{"formula": "zinc-blende GaAs", "case": "gallium-hydrogen pair (Ga_As–Hᵢ), charge 0, spin 1/2, about Cs symmetry, nucleus: As with 4 Ga at 2.43 to 2.46 Å, 3.87 Å from the atom with the most spin", "xc": "HSE06", "quadrupole coupling eQVzz/h of ⁷⁵As [MHz]": 17.3, "field-gradient asymmetry η": 0.04, "net spin on the atom (in its Voronoi cell) [electrons]": 0.062, "net s spin on the atom (in its PAW sphere) [electrons]": 0.002, "net p spin on the atom (in its PAW sphere) [electrons]": 0.033, "net d spin on the atom (in its PAW sphere) [electrons]": 0.001}